Task: estimate the DFT-PBEsol result for PtNi3GeSi3 in Pm.
Answer: DOS within ~0.2 eV of EF 0.307 states/eV per atom

Q: What does MACE-MPA-0 (machine-learned potential) give for ZrSi in Cmmm (started as Pmm2)?
A: The relative energy vs. the Cmmm polymorph is 0.00 meV/atom.

Q: What does SCAN give for Au2MgInSn in P-6m2?
A: The DOS within ~0.2 eV of EF is 0.333 states/eV per atom.

Q: What does DFT-PBEsol give for PtCoSi in Pm?
A: The avg. 1NN shell distance (Co site) is 2.507 angstrom.

Task: estimate the DFT-PBEsol result for ZrTaW2Si8 in C222 (-3% uniaxial strain along [100]).
Answer: volume 14.1 Å³/atom

Task: estimate the LDA (VWN) result for Na3AuO in Pm-3m.
Answer: directionally averaged hole effective mass (harmonic mean) 0.618 m0

Task: estimate the PBE+U result for CrMn2AsO7 in Cm.
Answer: formation energy from the elements -1.94 eV/atom

Q: What does DFT (LDA) give for LaAlNb2O8 in C2?
A: The directionally averaged hole effective mass (harmonic mean) is 1.536 m0.

Task: estimate the MACE-MPA-0 (machine-learned potential) result for SrCaHf2O6 in P4/mmm.
Answer: elastic stiffness coefficient c44 66.04 GPa

Q: What does DFT-PBEsol give for TaNiGa2 in I4/mmm?
A: The unit cell dimension a is 3.808 angstrom, the c lattice constant is 7.999 angstrom, the ρ is 10.86 g/cm3 and the avg. NN distance rNN is 2.692 angstrom.

Q: What does MACE-MPA-0 (machine-learned potential) give for Cd4As2S in P3m1 (ε_biax = -1% in the (0001) plane)?
A: The volume is 30.2 Å³/atom.

Task: estimate the DFT-r2SCAN result for BeCo in Pm-3m.
Answer: DOS within ~0.2 eV of EF 0.861 states/eV per atom, mean carrier speed at the Fermi energy 3.562 10⁵ m/s, spin polarisation of the electronic states near the Fermi level -74.91 % and largest on-site spin moment 0.752 μB